{"compound": "LaLuAl2O6", "space_group": "Imm2", "system": "-1% biaxial strain in the (100) plane", "method": "PBEsol", "energy difference ΔE with respect to the unstrained lattice [meV atom⁻¹]": 3.142, "average in-plane stress (tensile positive) [GPa]": -4.568}
{"compound": "ZrNb2V3N6", "space_group": "P3m1", "system": "+1% uniaxial strain along [0001]", "method": "PET-OMAD-S (machine-learned potential)", "energy difference ΔE with respect to the unstrained lattice [meV atom⁻¹]": 1.454, "uniaxial stress (tension positive) [GPa]": 4.891}
{"compound": "Ga2AlP2As", "space_group": "P3m1", "system": "-2.4% biaxial strain in the (0001) plane", "method": "PET-OMAD-S (machine-learned potential)", "energy difference ΔE with respect to the unstrained lattice [meV atom⁻¹]": 13.17, "average in-plane stress (tensile positive) [GPa]": -4.314}
{"compound": "zinc-blende ZnS", "space_group": "F-43m", "system": "+3.6% shear deformation between [001] and [110]", "method": "PBE", "energy difference ΔE with respect to the unstrained lattice [meV atom⁻¹]": 3.711, "σ_shear [GPa]": 1.644}
{"compound": "CuAu-ordered Ga2PAs", "space_group": "P-4m2", "system": "-1% biaxial strain in the (001) plane", "method": "PBE", "energy difference ΔE with respect to the unstrained lattice [meV atom⁻¹]": 1.722, "average in-plane stress (tensile positive) [GPa]": -1.229}
{"compound": "Sn4P3", "space_group": "R-3m", "system": "+0.75% [11-20] uniaxial strain", "method": "MACE-MPA-0 (machine-learned potential)", "energy difference ΔE with respect to the unstrained lattice [meV atom⁻¹]": 0.249, "uniaxial stress (tension positive) [GPa]": 0.446}
{"compound": "CaMgH4", "space_group": "P21/m", "system": "-1.5% biaxial strain parallel to (010)", "method": "LDA", "remark": "doubtful: it relaxed to a cell whose proportions differ from the given one's by over 8%", "energy difference ΔE with respect to the unstrained lattice [meV atom⁻¹]": 1.421, "average in-plane stress (tensile positive) [GPa]": -1.582}
{"compound": "BaSrTi2O6", "space_group": "P4/mmm", "system": "+0.75% biaxial strain parallel to (001)", "method": "LDA", "energy difference ΔE with respect to the unstrained lattice [meV atom⁻¹]": 1.477, "average in-plane stress (tensile positive) [GPa]": 2.919}
{"compound": "InGaScAlO6", "space_group": "Cm", "system": "-0.75% biaxial strain in the (001) plane", "method": "PBE", "energy difference ΔE with respect to the unstrained lattice [meV atom⁻¹]": 1.406, "average in-plane stress (tensile positive) [GPa]": -2.198}
{"compound": "B1 LiF", "system": "-1% [001] uniaxial strain", "method": "PBEsol", "energy difference ΔE with respect to the unstrained lattice [meV atom⁻¹]": 0.282, "uniaxial stress (tension positive) [GPa]": -1.122}
{"compound": "Li2MnCoAs2", "space_group": "P-4m2", "system": "-0.8% uniaxial strain along [100]", "method": "MACE-MPA-0 (machine-learned potential)", "energy difference ΔE with respect to the unstrained lattice [meV atom⁻¹]": 0.274, "uniaxial stress (tension positive) [GPa]": -0.731}
{"compound": "magnesite (MgCO3)", "space_group": "R-3c", "system": "+3% biaxial strain in the (0001) plane", "method": "PET-MAD-S 1.6 (machine-learned potential)", "energy difference ΔE with respect to the unstrained lattice [meV atom⁻¹]": 14.10, "average in-plane stress (tensile positive) [GPa]": 7.767}
{"compound": "Li2SnMoO6", "space_group": "R-3", "system": "(0001) biaxial strain, ε∥ = -4.5%, ε⊥ = 0", "method": "LDA", "energy difference ΔE with respect to the unstrained lattice [meV atom⁻¹]": 48.51, "average in-plane stress (tensile positive) [GPa]": -17.77}
{"compound": "CoVO4", "space_group": "Cmmm", "system": "+2% biaxial strain in the (100) plane", "method": "PBE", "remark": "doubtful", "energy difference ΔE with respect to the unstrained lattice [meV atom⁻¹]": 11.76}
{"compound": "TaNbAs2", "space_group": "Imm2", "system": "+2.4% biaxial strain in the (100) plane, other dimensions held", "method": "LAK", "energy difference ΔE with respect to the unstrained lattice [meV atom⁻¹]": 22.57, "average in-plane stress (tensile positive) [GPa]": 7.872}
{"compound": "AgAuTe", "space_group": "Cmcm", "system": "-4.5% strain along [001], no Poisson relaxation", "method": "PET-OMat-S+D3(BJ) (machine-learned potential)", "remark": "doubtful: it relaxed to a cell whose proportions differ from the given one's by over 8%", "energy difference ΔE with respect to the unstrained lattice [meV atom⁻¹]": 3.367, "uniaxial stress (tension positive) [GPa]": -1.085}